Computed values

Q: What does PBE give for wurtzite ZnSe in P6₃mc (remark: doubtful: it includes the strain energy of another functional's geometry)?
A: The formation enthalpy is -0.7 eV/atom.
Experiment gives ZnSe (F-43m) a formation enthalpy of -163.18 kJ/mol.

Q: What does LDA give for a (001)-oriented β-Sn surface in I4₁/amd (4.0 Å film) (remark: doubtful)?
A: The density of states within about 0.2 eV of the Fermi energy is 0.657 states/eV per atom.